DFT results

hexagonal ruthenium (P63/mmc), cleavage fracture on a (0001) plane decorated with Zr_Ru substitutional defects, 3.95 Zr atoms/nm² (1 per 4 primitive surface cells), charge-neutral supercell, cleaved between atomic layers 2.13 Å apart by r2SCAN+rVV10 on r2SCAN geometries (remark: the same calculation in r2SCAN missed its lab check) → relaxed ΔW_sep per Zr atom (bulk-to-surface E_seg, negative if embrittling) -1.03 eV, relative change in relaxed work of separation with respect to the pure crystal -10.0 %